Simulation summary

* BaHfS3 (P4/mbm): r²SCAN energy of formation -2.1 eV/atom
* Ca5LaS6 (C2/m): r²SCAN energy of formation -2.4 eV/atom
* LiCr2PaO8 (I-4m2): r²SCAN energy of formation -2.5 eV/atom
* KMgMoCl6 (P-31c): r2SCAN+U+rVV10 energy of formation -1.8 eV/atom
* La2Cu3InAl4 (P-4m2): r²SCAN energy of formation -0.4 eV/atom
* Ti5MoPt4 (P4/mmm): r²SCAN energy of formation -0.8 eV/atom
* ZnCoTeO6 (P-31c): r2SCAN+U energy of formation -1.2 eV/atom
* Rb2(O2)F6 (P1): r²SCAN energy of formation -1.2 eV/atom